Simulation summary

At the rev-vdW-DF2 level, PbSi₂C₂Sn (P3m1, no. 156) (+0.75% isotropic strain within the (0001) plane) shows a strain normal to the (0001) plane of -0.140 %.
According to PBE, YInAl₂O₆ (R32, no. 155) (-3% isotropic strain within the (0001) plane) has a strain normal to the (0001) plane of 1.706 %.
At the PBE+D3(BJ) level, In₃GaSe₄ (P3m1, no. 156) (-1% isotropic strain within the (0001) plane) shows a strain normal to the (0001) plane of 0.600 %.
According to PBEsol, 2H-SiC (P6₃mc, no. 186) (-2% isotropic strain within the (0001) plane) has a strain normal to the (0001) plane of 0.433 %.
At the PBEsol level, Sc2GaN3 (P-3m1) (+0.5% biaxial strain in the (0001) plane) shows a strain normal to the (0001) plane of -0.243 %.
According to PBE+D3(BJ), In3GaTe4 (P3m1) (-1% biaxial strain in the (0001) plane) has a strain normal to the (0001) plane of 0.583 %.
According to r2SCAN, In₆N₅P (P3m1, no. 156) (-0.8% isotropic strain within the (0001) plane) has a strain normal to the (0001) plane of 0.601 %.
According to PBEsol, GaAl3N4 (P3m1) (-1.5% biaxial strain in the (0001) plane) has a strain normal to the (0001) plane of 0.810 %.
According to PBE+D3(BJ), FeTaP₂I₂ (P6̄m2, no. 187) (+0.8% isotropic strain within the (0001) plane) has a strain normal to the (0001) plane of -0.108 %.
At the PBEsol level, HfTa₂NbN₄ (P6̄m2, no. 187) (+3.6% isotropic strain within the (0001) plane) shows a strain normal to the (0001) plane of -1.972 %.
At the PBE+D3(BJ) level, TaMo₃S₈ (P6̄m2, no. 187) (+1.5% isotropic strain within the (0001) plane) shows a strain normal to the (0001) plane of -0.413 %.
At the PBE level, wurtzite InSb (+0.8% isotropic strain within the (0001) plane) shows a strain normal to the (0001) plane of -0.371 %.